Computed values

Compound; Symmetry; Method; Result
RbK2Na6Bi3; P-3m1; HSE06; computed least direct gap 0.52 eV
Cu2SCl; P-3m1; r2SCAN; formation energy -0.47 eV/atom